First-principles data

formula & space group & system & functional & remark & result \\
\hline
TaMo$_{2}$CrN$_{2}$ & P4mm, tetragonal & nitrogen-site oxygen (next to 4 Cr, 1 Mo and 1 Ta), substitution level 1/8 & DFT-HSE06 & doubtful & net spin moment of the cell 9.891 μB; largest spin moment on one atom 3.017 μB \\
weberite-type MgAg$_{2}$GaF$_{7}$ & - & fluorine-site oxygen (next to 1 Ga), substitution level 1/28 & DFT-r2SCAN & - & net spin moment of the cell 1 μB; largest spin moment on one atom 0.351 μB \\
YSc2N3 & Pmmn & C substituting for N (next to 4 Sc and 2 Y), 2.78% C & optPBE-vdW & doubtful & net spin moment of the cell 0.477 μB; largest spin moment on one atom 0.086 μB \\
FeCo$_{3}$ & R$\bar{3}$m, rhombohedral & neutral iron vacancy, 36-atom supercell & DFT-PBEsol & doubtful & net spin moment of the cell 63.88 μB \\
HfSiO$_{4}$ (hafnium orthosilicate) & I4$_{1}$/amd, tetragonal & hafnium-site vanadium, x_V = 25% & DFT-PBEsol & - & net spin moment of the cell 1 μB; largest spin moment on one atom 0.915 μB \\
Rb$_{4}$MnBr$_{6}$ & R$\bar{3}$c, rhombohedral & neutral bromine vacancy, 44-atom supercell & DFT-PBEsol & - & net spin moment of the cell 19.04 μB; largest spin moment on one atom 4.363 μB \\
HMnNiO$_{3}$ & Cmc2$_{1}$, orthorhombic & manganese-site gold, substitution level 1/4 & DFT-r2SCAN & - & net spin moment of the cell 4 μB; largest spin moment on one atom 3.376 μB \\
Rb$_{2}$VF$_{4}$ & I4/mmm, tetragonal & rubidium-site barium, substitution level 1/8 & DFT-HSE06 & doubtful & net spin moment of the cell 0.000 μB; largest spin moment on one atom 2.446 μB \\
CrSbSe$_{3}$ (chromium antimony triselenide) & Pnma, orthorhombic & chromium-site titanium, substitution level 1/8 & r²SCAN+rVV10 & - & net spin moment of the cell 22 μB; largest spin moment on one atom 3.161 μB \\
chalcopyrite copper aluminum sulfide & - & sulfur-site germanium, substitution level 1/16 & mBEEF & doubtful & net spin moment of the cell 0.222 μB; largest spin moment on one atom 0.052 μB \\
orthorhombic La$_{2}$CoO$_{4}$ & - & oxygen-site nitrogen (6-fold site), substitution level 1/16 & DFT-r2SCAN & doubtful & net spin moment of the cell 9 μB \\
Al2Se2Te & I41md & As substituting for Se, 1 in 16 & AM05 & - & net spin moment of the cell 0.999 μB; largest spin moment on one atom 0.272 μB \\
laitakarite (Bi$_{4}$Se$_{3}$) & - & bismuth-site beryllium (3-fold site), substitution level 1/16 & rVV10 & doubtful: the moment doesn't fit the electron count, so bands are partly filled on this k-mesh & net spin moment of the cell 0.525 μB; largest spin moment on one atom 0.050 μB \\
alpha-nickel(II) molybdate & C2/m, monoclinic & nickel-site beryllium (site 1 of 2), substitution level 1/4 & DFT-PBEsol & - & net spin moment of the cell 6 μB; largest spin moment on one atom 1.526 μB \\
SrSnS3 & R-3 & V substituting for Sn, 1 in 6 & DFT (LDA) & - & net spin moment of the cell 0.966 μB; largest spin moment on one atom 0.856 μB \\
FeAsO4 & P-1 & Mn substituting for Fe, 1 in 10 & DFT-r2SCAN & - & net spin moment of the cell 1 μB; largest spin moment on one atom 3.955 μB \\
KSnF$_{3}$ (potassium trifluorostannate(II)) & R$\bar{3}$, rhombohedral & fluorine-site oxygen, x_O = 16.7% & DFT-r2SCAN & - & net spin moment of the cell 1 μB; largest spin moment on one atom 0.176 μB \\
MnCr$_{2}$S$_{4}$ (manganese thiochromite) & P$\bar{1}$, triclinic & neutral chromium vacancy, 28-atom supercell & DFT-r2SCAN & doubtful: the moment doesn't fit the electron count, so bands are partly filled on this k-mesh & net spin moment of the cell 2.401 μB; largest spin moment on one atom 3.906 μB \\
SiO$_{2}$ (silicon dioxide) & Pnnm, orthorhombic & silicon-site aluminum, substitution level 1/16 & r²SCAN+D3(BJ)-ATM & - & net spin moment of the cell 1 μB; largest spin moment on one atom 0.370 μB \\
AsNbO4 & Pc & P substituting for O (site 3 of 4), 1 in 16 & PBEsol+SOC & - & net spin moment of the cell 1 μB; largest spin moment on one atom 0.357 μB; largest orbital moment on one atom, in size 0.001 μB \\
KHBr$_{2}$ & P6$_{3}$/mmc, hexagonal & neutral hydrogen self-interstitial, 32-atom supercell & N12 & doubtful & net spin moment of the cell 0.000 μB; largest spin moment on one atom 0.000 μB \\
NaRhS2 & R-3m & neutral Rh-on-S antisite, 28-atom cell & PBEsol+SOC & doubtful: the moment doesn't fit the electron count, so bands are partly filled on this k-mesh & net spin moment of the cell 0.817 μB; largest spin moment on one atom 0.471 μB; largest orbital moment on one atom, in size 0.110 μB \\
chalcopyrite AGS & - & silver-site palladium, x_Pd = 25% & TASK & - & net spin moment of the cell 1 μB; largest spin moment on one atom 0.622 μB \\
Fe$_{5}$Ge$_{3}$ & P6$_{3}$/mcm, hexagonal & germanium-site indium, substitution level 1/12 & DFT-HSE06 & doubtful & net spin moment of the cell 56.37 μB \\